First-principles data

When BaPbO3 [R3m] is calculated with PBEsol+SOC, the density of states within about 0.2 eV of the Fermi level is 0.356 states/eV per atom.